When a (001)-oriented surface of cotunnite-type strontium hydride (10.8-Å-thick slab) is calculated with optB88-vdW, the calculated smallest direct gap is 3.166 eV.

When a neutral Mn vacancy (V$_{Mn}$) in orthorhombic RhMnLiO$_4$ (Imma, #74) (28-atom simulation cell) is calculated with PBEsol, the mean outward shift of the defect site's first shell of neighbours is 0.243 Å and the largest shift of a host atom is 0.349 Å.

We ran HSEsol on a (11-20)-oriented surface of trigonal ordered CdSe$_{0.5}$Te$_{0.5}$ (P3m1, #156) (6.8-Å-thick slab) and found that its electron affinity is 3.80 eV.

We ran PBEsol on Al2InGaTe4 (I222, No. 23) and found that its energy of formation is -0.20 eV per atom.

We ran rev-vdW-DF2 on a sheet of rhombohedral SnMnCl$_6$ (R3, #146) (1L) and found that its energy of formation is -1.08 eV per atom.

When a (110)-oriented surface of cubic boron arsenide (16.9-Å-thick slab) is calculated with PBEsol, the mean distance to the nearest neighbour is 2.049 Å, the distance between the film's outermost nuclei is 15.54 Å and the shortest distance between two atoms is 1.999 Å.

When a (11-20)-oriented surface of rhombohedral RuRe (R-3m, #166) (8.1-Å-thick slab) is calculated with PBEsol, the calculated band gap is 0.00 eV.

When Y2AsPO8 (I-4m2) is calculated with PBE (remark: doubtful: it includes the strain energy of another functional's geometry), the energy of formation is -2.66 eV per atom.